Simulation summary

| crystal | symmetry | theory | remark | energy of mixing ΔE_mix (reference states: KTaO3 and CsTaO3, both in space group Pm-3m) [meV atom⁻¹] |
|---|---|---|---|---|
| CsKTa2O6 | #225 | SevenNet-0 (machine-learned potential) | doubtful: the cell and its end members may not have kept one structure | 9.527 |